Simulation summary

With MACE-MPA-0+D3(BJ) (machine-learned potential), we obtain for the neutral point defect As_In in Al5InAs6 (space group C2) (48-atom cell, from the pure elements) a formation enthalpy of 1.13 eV. Calculations on a film with its surfaces parallel to the (100) planes of AgPd8Fe2 (about 13 Å thick (on the ordered crystal's own axes)) with r2SCAN yield a N(E) within ~0.2 eV of EF of 0.579 states/eV per atom, a near-EF spin polarization of -45.55 % and a largest local spin magnetic moment μ_spin of 3.630 Bohr magnetons. With r2SCAN, we obtain for a film with its surfaces parallel to the (100) planes of Zn9Hf2Sc (about 8 Å thick (on the ordered crystal's own axes)) a N(E) within ~0.2 eV of EF of 0.567 states/eV per atom. Calculations on NiFeTi4 (space group P4/mmm) with r2SCAN yield a computed E_gap of 0.00 eV. With vdW-DF3-opt1, we obtain for BeCs4AsP (space group R3m) a ΔEf of -0.48 eV per atom. Calculations on the neutral point defect P_S in a sheet of ZnYPS (32-atom cell) with r2SCAN yield a computed largest energy gap near the Fermi level of 0.851 eV and a computed occupied-unoccupied gap of 0.259 eV. Calculations on the point defect Cl_O (2-fold site) in HfMnAs2O8 (space group I-4m2) (1 in 24) with PBEsol (remark: not the ground state) yield a total spin moment per cell of 14 Bohr magnetons and a largest local spin magnetic moment μ_spin of 4.208 Bohr magnetons. With PBEsol, we obtain for the point defect In_Ge in TaGe2 (space group P3212) (1 in 18) a ΔE_sub of 0.96 eV.